Simulation summary

We ran SOGGA on Al substituting for B (next to 3 N) in B5N4As (Imm2) (1 in 25) (remark: doubtful: it includes the strain energy of another functional's geometry) and found that its substitutional energy is 1.54 eV.
We ran HSE06 hybrid DFT on ZrTaSnTe6 (P1) and found that its calculated band gap E_g is 0.00 eV.
We ran GGA-PBEsol on Mg5PdAg4 (P4/mmm) and found that its volume is 17.2 Å³/atom.
When Y3CBi (P4/mbm) is calculated with vdW-DF-C09, the electronic density of states near the Fermi level (within about 0.2 eV) is 0.655 states/eV per atom.
We ran GGA-PBEsol on a neutral missing Ti atom in CsTiTe2 (C2/c) (32 atoms/cell) and found that its total magnetization of the cell is 4 Bohr magnetons and its highest spin magnetic moment among all atomic sites is 0.815 Bohr magnetons.
We ran N12 on Co3NiCu3 (Fmm2) and found that its magnetic moment per atom is 0.69 μB per atom.
We ran AM05 on an Al-on-Sn substitution in Au7AgIn2Sn2 (C2/m) (1 in every 4 substituted) (remark: doubtful: it includes the strain energy of another functional's geometry) and found that its substitutional energy is 0.26 eV.
We ran HSE06 hybrid DFT on a TlSe-type KInS2(100) slab (I4/mcm) (15.4 Å slab) and found that its calculated smallest valence-to-conduction band gap at the same k-point is 3.360 eV.